{"compound": "TaWTe₄ (tantalum tungsten telluride)", "space_group": "P6̄m2", "method": "rev-vdW-DF2", "density of states within about 0.4 eV of the Fermi level [states/eV per atom]": 0.445}
{"compound": "RhAl5", "space_group": "Amm2", "method": "AM05", "density of states within about 0.4 eV of the Fermi level [states/eV per atom]": 0.383}
{"compound": "C2 Hf3 N1", "space_group": "I4/mmm", "system": "point defect Nb_Hf (next to 2 C and 4 N), site fraction 1/15", "method": "DFT-PBEsol", "density of states within about 0.4 eV of the Fermi level [states/eV per atom]": 0.204}
{"compound": "Nb2TiMoN4", "space_group": "P-3m1", "system": "Mn substituting for Ti, 1 in 4", "method": "DFT-PBE", "remark": "doubtful", "density of states within about 0.4 eV of the Fermi level [states/eV per atom]": 0.418}
{"compound": "B4 C2 La1", "space_group": "Amm2", "method": "PBE+D3(BJ)", "density of states within about 0.4 eV of the Fermi level [states/eV per atom]": 0.198}
{"compound": "C54 TiSi₂", "method": "rev-vdW-DF2", "density of states within about 0.4 eV of the Fermi level [states/eV per atom]": 0.361}
{"compound": "BaAl4", "space_group": "I4/mmm", "system": "neutral Al vacancy (4-fold site), under +1.5% of biaxial strain in the (001) plane, 25-atom cell", "method": "DFT (LDA)", "density of states within about 0.4 eV of the Fermi level [states/eV per atom]": 0.333}
{"compound": "intermetallic Y₃Pt₄", "space_group": "R3̄", "method": "DFT-r2SCAN", "density of states within about 0.4 eV of the Fermi level [states/eV per atom]": 0.391}
{"compound": "Nb5Ge3", "space_group": "Fmmm", "system": "neutral Nb vacancy (4-fold site), 32-atom cell", "method": "DFT (LDA)", "density of states within about 0.4 eV of the Fermi level [states/eV per atom]": 0.456}
{"compound": "ordered Ta₀.₅Nb₀.₅Al₅", "space_group": "P312", "method": "DFT-PBEsol", "remark": "doubtful", "density of states within about 0.4 eV of the Fermi level [states/eV per atom]": 0.489}
{"compound": "intermetallic Fe₃Pt₄Ni₅", "space_group": "Pmmm", "system": "point defect Zn_Pt (site 1 of 2), 12.5% Zn substitution", "method": "DFT-r2SCAN", "density of states within about 0.4 eV of the Fermi level [states/eV per atom]": 0.622, "spin polarisation near the Fermi level [%]": -58.01, "net spin moment of the cell [μB]": 29.68, "largest spin moment on one atom [μB]": 3.356}
{"compound": "LiCoAs", "space_group": "P4/nmm", "system": "neutral As-on-Li antisite, 24-atom cell", "method": "DFT-PBEsol", "density of states within about 0.4 eV of the Fermi level [states/eV per atom]": 0.629, "spin polarisation near the Fermi level [%]": 4.42, "net spin moment of the cell [μB]": 0.701, "largest spin moment on one atom [μB]": 0.093}
{"compound": "C1 N1 Nb2", "space_group": "P3m1", "method": "DFT-r2SCAN", "density of states within about 0.4 eV of the Fermi level [states/eV per atom]": 0.384}
{"compound": "ordered Ta₀.₇₅Nb₀.₂₅C", "space_group": "Cmmm", "method": "optB88-vdW", "density of states within about 0.4 eV of the Fermi level [states/eV per atom]": 0.326}
{"compound": "ordered MgAl₀.₅In₀.₅", "space_group": "P2/m", "method": "DFT-PBE", "density of states within about 0.4 eV of the Fermi level [states/eV per atom]": 0.394}
{"compound": "Cu3Au-type ScPt₃", "system": "point defect Zr_Sc, site fraction 1/8", "method": "DFT-r2SCAN", "remark": "doubtful", "density of states within about 0.4 eV of the Fermi level [states/eV per atom]": 0.557}